Calculated properties

[B3LYP-D4/C-PCM] transition state 2 of the aqueous-phase Ge(OH)3-OGeH3 + H3PO4 reaction (Ge–O scission, cluster model of GeO2), 3 further explicit waters, etchant at 1 mol/L, associative path; at this point: H transfer: Ge–O distance to the leaving group = 1.846 Å, imaginary frequency magnitude = 644 cm⁻¹
[scalar-relativistic Hartree-Fock] pair of neutral He and Li atoms in vacuum, collision: head-on, energy: CM frame, electronic state: lowest found (remark: not checked against measurements): r_min(E = 1000 eV) = 0.0641 Å
[scalar-relativistic CCSD(T)] pair of neutral C and Ni atoms in vacuum, lowest-lying state found, unrestricted orbitals (remark: unlike r2SCAN's): N_α − N_β at R = 1 Å = 0.00, N_α − N_β at R = 1.1 Å = 0.00
[HSE06 on r2SCAN geometries] SiC in P63mc, slip by 1/3[2-1-10] on (0001), 4H polytype, in the shuffle set, under 2% tensile biaxial strain in the plane (remark: not checked against measurements): unstable stacking fault energy γ_usf with in-plane relaxation also allowed = 4137 mJ/m²
[CCSD(T)//ωB97X-D3(BJ)] reaction GeHF(g) → GeH(g) + F(g) (remark: not checked against measurements): bond dissociation energy D_0 = 5.28 eV
[r2SCAN-D4//ωB97X-D3(BJ)] gaseous CH2FCF3, name: 1,1,1,2-tetrafluoroethane: ionization energy (adiabatic) = 11.56 eV
[ωB97M-V//ωB97X-D3(BJ)] gas-phase dissociation Fe(C4H6)(CO)2⁻ → Fe(CO)2⁻ + 1,3-C4H6, ligand: butadiene (remark: not checked against measurements; a ground state's spin is unsure; spin-contaminated): reaction energy for dissociation at 0 K = 2.53 eV
[r2SCAN+rVV10] polar orthorhombic (Pca21) HfO2, stress-free: mean Z* of Hf = 5.21 e, mean Z* of O = -2.60 e
[rev-vdW-DF2//r2SCAN+rVV10] clean Ru(0001) surface, dicobalt hexacarbonyl tert-butylacetylene adsorbed, 1.01 nm² surface unit cell (remark: this method missed its lab check on desorption; the adsorbed molecule has a nearly broken bond): molecular ΔE_ads (negative for binding) = -6.34 eV
[LAK on r2SCAN geometries] amorphous indium gallium zinc oxide with an atomic ratio of In:Ga:Zn = 2:1:2, O atom (neighbours Ga at 1.82 Å (which has 4 O), Ga at 1.85 Å (5 O), Zn at 2.10 Å (5 O); 3.34 Å from the defect) at an O vacancy holding one H (charge +1; as H on metal; the missing O was bonded to 2 In and 2 Zn; nearest metals In at 2.1 Å, In at 2.3 Å, Zn at 2.5 Å, Zn at 3.1 Å and In at 3.7 Å) (remark: such values missed their lab check; a learned potential made the glass): oxygen-17 quadrupolar coupling C_Q = 3.62 MHz, asymmetry parameter η of the electric field gradient tensor = 0.26
[r2SCAN ΔSCF on r2SCAN+rVV10 geometries] amorphous InGaZnO4 bearing 6.9 OH groups per square nanometer, O atom (in C3H8AlO2; bonded to H and Al) of the adsorbed product of the step O-AlMe(OiPr)* + H2O → O-Al(OH)(OiPr)* + CH4 (earlier: AlMe2(OiPr) monomer binds at O-H and loses Me as CH4), surface concentration Γ = 0.86 nm⁻² (remark: its lab check passed, but had no case like this; one small patch, and a learned potential made the glass; the surface is metastable, as it has a lower form; the product may have lower forms): O 1s core-level binding energy (CLBE, from the surface's pre-adsorption vacuum level, aligned to one measured peak) = 536.60 eV, O 1s BE shift from the substrate signal = 2.06 eV, O 1s CLS in the initial-state approximation, relative to the substrate peak = -0.32 eV, final-state relaxation term in BE(O 1s) − BE(substrate O 1s) = 2.38 eV
[LAK on r2SCAN geometries] amorphous indium gallium zinc oxide with an atomic ratio of In:Ga:Zn = 2:1:1, O atom (bonded to 4 In at 2.04 to 2.35 Å), defect-free, melt-quenched sample 6 (remark: such values missed their lab check; a learned potential made the glass): oxygen-17 quadrupolar coupling C_Q = -2.21 MHz
[RPBE//r2SCAN+rVV10] bare (100) surface of MgO, etch step *OH + *OH → *O + H2O(g) (H2O forming from OH and a neighbouring OH; once the site has reacted with 2 HBr), 1.41 nm² supercell (remark: not checked against measurements): desorption energy E_des of the volatile product = 0.71 eV
[rev-vdW-DF2] C2H2* on Co(0001) (remark: this method missed its lab check on binding energies): harmonic Gibbs free energy of adsorption at 10 Pa and 200 °C = -1.71 eV, harmonic Gibbs free energy of adsorption at 10 Pa and 300 °C = -1.46 eV, harmonic Gibbs free energy of adsorption at 10 Pa and 400 °C = -1.20 eV
[r2SCAN+rVV10//rev-vdW-DF2] CHCHCH* → C2H2* + CH* on Ni(111) (remark: the same calculation in rev-vdW-DF2 missed its lab check; the saddle has no imaginary mode on a rigid slab; the barrier may be too low, as DFT didn't follow the whole path): barrier height from the adsorbed reactant to the transition state = 0.81 eV
[r²SCAN] alpha-quartz SiO2 in P3221, B on Si's site next to a vacancy of O, charge +1, C1 symmetry, local vibrational mode: the 4th highest of 4, in a phonon gap (remark: may lie within the host's longitudinal optical band): fraction of the mode's kinetic energy on a nearby Si atom (larger contribution of 2 such atoms) = 0.29, fraction of the mode's kinetic energy on one O atom 1.37 Å from the defect B atom = 0.26, KE(defect B)/KE(mode) = 0.14, modal KE fraction (nearby Si, lower value of 2) = 0.12, fraction of the mode's kinetic energy on one O atom 1.36 Å from the defect B atom = 0.10
[r2SCAN-D4//ωB97X-D3(BJ)] gas-phase dissociation ScCl2(NHMe) → ScCl2 + NHMe (remark: not checked against measurements): bond dissociation energy D_0 = 4.04 eV
[PBEsol (partly with r2SCAN force constants) + T-matrix and Boltzmann transport] α-Al2O3 in #167, Al-site Ge, +1 charge state, 1 × 10²⁰ defects per cm³, excluding phonon scattering by free carriers (remark: the same calculation in r2SCAN missed its lab check on dopants that give free carriers): average phonon-defect scattering rate at 2 THz due to the mass difference only = 0.27 ns⁻¹, average phonon-defect scattering rate at 3 THz due to the mass difference only = 1.9 ns⁻¹, average phonon-defect scattering rate at 4 THz due to the mass difference only = 9.9 ns⁻¹, average phonon-defect scattering rate at 6 THz due to the mass difference only = 140 ns⁻¹, average phonon-defect scattering rate at 8 THz due to the mass difference only = 77 ns⁻¹, average phonon-defect scattering rate at 12 THz due to the mass difference only = 35 ns⁻¹
[TASK] interstitial H near the interface of SiO2 on Si(001) (model 3), 5.6 Å into the amorphous SiO2 from interface 1, bonded to 1 O at charge +1, bonded to 1 Si at charge -1 (remark: one site in one model; its depth differs with its charge; the same calculation in HSE06 missed its lab check): Fermi energy relative to the Si VBM at which charge states +1 and -1 are equally stable = 0.50 eV
[CCSD(T)//ωB97X-D3(BJ)] gas-phase dissociative ionization e⁻ + MeNO2 → CH2NO2 + H⁺ + 2 e⁻, parent molecule: nitromethane: thermodynamic threshold energy at 0 K = 17.90 eV
[r2SCAN+rVV10] β-phase Si3N4(0001) covered by 6.0 OH and 6.0 NH per nm², reaction O-H* + Hf(MeCp)2Me2 → O-Hf(MeCp)Me2* + MeCpH (Hf(MeCp)2Me2 = dimethylbis(methylcyclopentadienyl)hafnium), 1.50 nm² surface unit cell (remark: the slab has a lower form): bond distance of the new Hf-O bond in the final state = 1.97 Å
[HSE06 on r2SCAN+rVV10 geometries] w-GaN:Dy with Dy at 16.7% of cation sites, zero pressure, single Ga40Dy8N48 SQS realization, lowest switching path found with all atoms free to move independently, 48 f.u. (remark: 4f levels left out): calculated E_gap (at the transition state) = 2.84 eV
[scalar-relativistic r2SCAN] pair of neutral Br and Au atoms in vacuum, for the lowest state found, signed by the polarity of the gold end: electric dipole moment μ(r = 1.4 Å) = 1.56 D, electric dipole moment μ(r = 1.5 Å) = 1.73 D, electric dipole moment μ(r = 1.6 Å) = 1.87 D, electric dipole moment μ(r = 1.8 Å) = 2.10 D, electric dipole moment μ(r = 2 Å) = 2.37 D, electric dipole moment μ(r = 2.2 Å) = 2.71 D
[r²SCAN] diamond cubic Si in Fd-3m, Ga on Si's site next to interstitial H, charge 0, Cs symmetry, atom: the defect's H, with 1 Si and 1 Ga as neighbours: largest eigenvalue of the on-site force-constant matrix (all other atoms held fixed) = 18.7 eV/Å², self-force constant along the middle principal axis with the rest of the lattice frozen = 0.65 eV/Å², on-site force constant along the softest direction (all other atoms fixed) = 0.31 eV/Å², decrease in harmonic zero-point energy on replacing hydrogen with deuterium = 52 meV
[LAK on r2SCAN geometries] amorphous InZnO_x (In/Zn = 5/1), O atom (bonded to 3 In and 1 Zn at 2.01 to 2.27 Å), defect-free, melt-quenched sample 2 (remark: such values missed their lab check; a learned potential made the glass): oxygen-17 quadrupolar coupling C_Q = 4.87 MHz
[optB88-vdW//rev-vdW-DF2] reaction Si3H8* + I* → SiH3SiH2SiH2* + HI* on Sc/Si-terminated ScSi(010) (axes c < a < b) (remark: the same calculation in rev-vdW-DF2 missed its lab check; the program warned about an electronic state; only an estimate, as no saddle converged): activation energy relative to the separately adsorbed reactants = 2.54 eV
[r2SCAN+rVV10//rev-vdW-DF2] the reaction SiH2Cl2* → SiHCl2* + H* on Si-terminated Mo3Si(110) (remark: the same calculation in rev-vdW-DF2 missed its lab check; the top lies below the separated reactants or products): barrier height from the adsorbed reactant to the transition state = 0.19 eV, E_TS relative to the gas-phase reactant = -1.48 eV
[r²SCAN] ZrTiTe4 in P2/m, r2SCAN structure, axes b < c < a (remark: without dispersion, so weakly bound layers or chains may lie too far apart): constant-mean-free-path ρλ (harmonic mean over the three principal axes) = 58.9 ×10⁻¹⁶ Ω m²
[rev-vdW-DF2] gaseous Zr(C14H25N2)2(NMe2)2 (C14H25N2 has SMILES CC(=NC1CCCCC1)[N-]C1CCCCC1), from the crystal with space group P21/c, 4 formula units per primitive cell: dipole moment = 2.23 D, average zirconium–nitrogen bond length = 2.234 Å
[CCSD(T)//ωB97X-D3(BJ)] reaction RuHF3(g) + e⁻ → RuF3(g) + H⁻(g) (remark: not checked against measurements; a ground state's spin is unsure): thermodynamic threshold energy at 0 K = 1.60 eV
[scalar-relativistic MP2] an isolated pair of neutral Mg and Hf atoms, lowest electronic state found, relative to the separate atoms (remark: not checked against measurements; lacks spin-orbit coupling, which matters here): two-body interaction energy at 1.5 Å separation = 15.65 eV, two-body interaction energy at 1.6 Å separation = 11.22 eV, two-body interaction energy at 1.8 Å separation = 6.247 eV, two-body interaction energy at 2 Å separation = 3.643 eV, two-body interaction energy at 2.2 Å separation = 2.007 eV, two-body interaction energy at 2.8 Å separation = 0.058 eV
[r2SCAN+rVV10 on rescaled PBEsol geometries] cubic AlRu in #221, [011]-oriented step edge on the aluminum-terminated (100) face, unreconstructed, one layer high, from the vicinal (2 -1 1) surface with terraces 4.2 Å wide, second lowest-energy edge termination in PBEsol at midway chemical potentials, whose least coordinated atom is Al with 4 neighbours, with 1 more Al atom per period than the crystal and its terraces would have (remark: this method missed its lab check): step formation energy per period at chemical potentials midway between the elemental limits = 2074 meV, E_step per unit length (μ midway between the pure-element limits) = 491.9 meV/Å, step formation energy per period in the Ru-rich limit (μ_Ru of pure Ru) = 2774 meV, step formation energy per period in the Al-rich limit (μ_Al of pure Al) = 1373 meV